- polar orthorhombic (Pca21) HfO2 with Sn on 6.25% of the cation sites, clamped to the polar phase's (001) plane at 0% biaxial strain, in its own lowest orientation, one quasi-random Hf30Sn2O64 cell: DFT-LDA (remark: not checked against measurements) shortest pseudocubic lattice parameter 4.977 Å, median of the three pseudocubic lattice parameters 5.001 Å, max(a_pc, b_pc, c_pc) 5.186 Å